compound  space group  case  functional  adsorption energy of whole H2 in r2SCAN [eV]
Mn₂AlSi (manganese aluminum silicide)  I4/mmm  (112) surface plane  r2SCAN  -0.13
TaAs (tantalum monoarsenide)  I4₁md  (103) surface plane  r2SCAN  -0.08
orthorhombic CrVO4  Cmcm  (112) surface  r2SCAN  -0.21
ZrFe2Si2  I4/mmm  (001) surface  r2SCAN  -0.32
rock-salt yttrium monoselenide(100) surface  Fm3̄m  -  r2SCAN  -0.12
wolframite-type scandium orthotantalate(010) surface  -  -  r2SCAN  -0.14
ZrNiGe (zirconium nickel germanide)  Pnma  (210) surface plane  r2SCAN  -0.33
intermetallic HfMoNi₆(001) surface  Pmm2  -  r2SCAN  -0.58
tetragonal AISe(102) surface  -  -  r2SCAN  -0.05
BeSO4  I-4  (100) surface  r2SCAN  -0.09
perovskite calcium titanium trioxide(001) surface  Pnma  -  r2SCAN  -0.08
α-zinc pyrovanadate(111̄) surface  C2/c  -  r2SCAN  -0.09